First-principles data

Task: estimate the r²SCAN+rVV10 result for TlSb3F18 in P-3, trigonal.
Answer: Bader volume averaged over Tl sites 13.1 Å³, Bader volume averaged over Sb sites 8.4 Å³ and Bader volume averaged over F sites 14.6 Å³

Task: estimate the r²SCAN result for NaLu(SeO4)2 in C2/m.
Answer: Bader volume averaged over Na sites 9.0 Å³, Bader volume averaged over Lu sites 12.0 Å³, Bader volume averaged over Se sites 8.4 Å³ and Bader volume averaged over O sites 17.3 Å³

Q: What does r²SCAN+U give for Na2CaPuBr8 in P2/m, monoclinic?
A: The Bader volume averaged over Na sites is 10.0 Å³, the Bader volume averaged over Ca sites is 14.2 Å³, the Bader volume averaged over Pu sites is 19.4 Å³ and the Bader volume averaged over Br sites is 42.7 Å³.

Task: estimate the r²SCAN+rVV10 result for Na3Ce2MnSe6 in C2/m.
Answer: Bader volume averaged over Na sites 9.6 Å³, Bader volume averaged over Ce sites 19.9 Å³, Bader volume averaged over Mn sites 13.3 Å³ and Bader volume averaged over Se sites 36.8 Å³